Simulation summary

Task: estimate the DFT-LDA result for a (110) surface slab of Sr2MgZn (~8 Å thick, outermost Mg replaced by Tl) (remark: doubtful).
Answer: electronic density of states near the Fermi level (within about 0.2 eV) 0.953 states/eV per atom

Task: estimate the HSE06 hybrid DFT result for a neutral vacant carbon site (site 3 of 5) in Si8C7Ge (Pmm2, No. 25) (32 atoms per supercell, pure elements as reference) (remark: doubtful: it includes the strain energy of another functional's geometry).
Answer: formation energy E_f 2.25 eV

Q: What does r2SCAN meta-GGA give for zirconium on the titanium site in titanium(III) oxide (Immm, No. 71) (dopant: Zr, 12.5%)?
A: The electronic density of states near the Fermi level (within about 0.4 eV) is 0.478 states/eV per atom.

Task: estimate the DFT (PBEsol) result for the (100) surface of ErMn2Ge2 (I4/mmm) (7.8 Å film).
Answer: mean distance to the closest neighbouring atom 2.493 Å, separation of the film's two opposite outermost atomic planes 6.126 Å and minimum distance between any two atoms 2.346 Å

Q: What does r2SCAN meta-GGA give for a neutral vacant mercury site in HgAl2Po4 (I-4, No. 82) (periodic cell with 35 atoms)?
A: The mean radial shift ⟨Δr⟩ of the defect's first neighbours (negative if inward) is -0.371 Å and the largest host-atom relaxation distance is 0.400 Å.

Task: estimate the DFT (PBEsol) result for zirconium on the yttrium site in YAu8Al2 (C2/m, No. 12) (1/4 substitution).
Answer: electronic density of states near the Fermi level (within about 0.4 eV) 0.290 states/eV per atom

Q: What does r2SCAN meta-GGA give for nickel on the magnesium site in normal spinel magnesium aluminate (1/8 substitution) (remark: doubtful: the run may have ended in a false, metastable or unconverged electronic or spin state)?
A: The energy of substitution is 5.00 eV.

Task: estimate the HISS result for the (110) facet of RbKNaSb (F-43m, No. 216) (thickness t = 14.4 Å).
Answer: calculated smallest direct gap 0.972 eV

Task: estimate the r²SCAN+D3(BJ) result for Nb5SeO (Cmmm, No. 65).
Answer: heat of formation -0.74 eV per atom

Task: estimate the r2SCAN meta-GGA result for the (001) facet of LaIrO4 (P21/c, No. 14) (thickness t = 11.1 Å).
Answer: mean distance to the closest neighbouring atom 2.004 Å, separation of the film's two opposite outermost atomic planes 10.19 Å and minimum distance between any two atoms 1.854 Å

Task: estimate the HSE06 hybrid DFT result for PtTe5 (P2/m, No. 10).
Answer: calculated energy band gap 0.00 eV

Q: What does DFT-LDA give for the (110) surface of IrNi3 (P4/mmm) (11.0 Å film)?
A: The electronic density of states near the Fermi level (within about 0.2 eV) is 1.896 states/eV per atom, the spin polarization P close to the Fermi level is -19.43 % and the maximum spin magnetic moment on a single atom is 0.474 μ_B.

Task: estimate the SOGGA result for a neutral Si vacancy (10-fold site) in Ti2TaSi6 (C222) (36-atom cell, from the pure elements) (remark: doubtful: it includes the strain energy of another functional's geometry).
Answer: formation energy E_f 3.56 eV

Q: What does SevenNet-0 (machine-learned potential) give for Zr2Ti3Ge4 (P21/c, No. 14)?
A: The shear modulus (VRH average) is 39.98 GPa, the VRH-averaged elastic modulus E is 107.8 GPa, the Voigt-Reuss-Hill Poisson ratio ν_VRH is 0.348, the aggregate compressional wave velocity V_P is 5.115 km/s, the polycrystalline shear wave velocity is 2.471 km/s and the θ_D from elastic constants is 319.3 K.

Q: What does SCAN give for L1₂-ordered Pt3Ag?
A: The electronic density of states near the Fermi level (within about 0.4 eV) is 0.763 states/eV per atom.

Q: What does HSE06 hybrid DFT give for LaBiO2Se (P21/m)?
A: The V/N is 21.1 Å^3/atom.